{"compound": "intermetallic AuCu₃Sn₄", "space_group": "C2/m", "method": "PBEsol", "remark": "without LO-TO splitting", "highest zone-center phonon frequency [cm-1]": 225}
{"compound": "NbS₂Br₂", "space_group": "P1̄", "system": "two-dimensional structure, 1 ML", "method": "rev-vdW-DF2", "ionization energy [eV]": 5.77}
{"compound": "BiMg₂Sb₃O₁₂", "space_group": "Cmm2", "method": "HSE06", "calculated widest gap near the Fermi level [eV]": 2.155, "calculated gap between filled and empty levels [eV]": 2.155}
{"compound": "titanium niobium carbide Ti₃NbC₂", "space_group": "Imm2", "method": "PBEsol", "density of states within about 0.4 eV of the Fermi level [states/eV per atom]": 0.606}
{"compound": "ordered Cd₀.₅Hg₀.₅S", "space_group": "Pmn2₁", "system": "(1 0 0) slab, thickness t = 4.2 Å", "method": "HSE06@PBE", "ionization energy [eV]": 6.57}
{"compound": "ordered In₀.₂₅Al₀.₇₅N", "space_group": "P3m1", "system": "Si-on-Al substitution (site 1 of 3), 8.33% Si doping", "method": "PBE", "calculated widest gap near the Fermi level [eV]": 0.770, "calculated gap between filled and empty levels [eV]": 0.000}
{"compound": "indium copper oxide InCu₃O₂", "space_group": "R3̄m", "system": "F-on-O substitution, on 1 of 8 sublattice sites", "method": "PBE", "density of states within about 0.4 eV of the Fermi level [states/eV per atom]": 0.163}
{"compound": "intermetallic WMo₂", "space_group": "Fmmm", "method": "PET-MAD-S 1.6 (machine-learned potential)", "volume [Å³/atom]": 15.9}
{"compound": "In₂CS", "space_group": "P3m1", "system": "(112̄0) slab, thickness t = 3.8 Å", "method": "LDA", "ionization energy [eV]": 5.50}
{"compound": "FeSi-type AlPt", "system": "(0 0 1) slab, thickness t = 9.7 Å", "method": "PBEsol", "surface energy [J/m2]": 1.66}
{"compound": "yttrium scandium indium nitride Y₂ScInN₄", "space_group": "P2/m", "system": "Zr-on-Y substitution (site 1 of 2), on 1 of 8 sublattice sites", "method": "MACE-MPA-0 (machine-learned potential)", "substitution energy [eV]": 0.08}
{"compound": "rutile nickel fluoride", "system": "neutral F vacancy defect, Ni-rich environment, 24 atoms per supercell", "method": "r²SCAN+rVV10", "remark": "doubtful: it includes the strain energy of another functional's geometry", "formation energy [eV]": 2.07}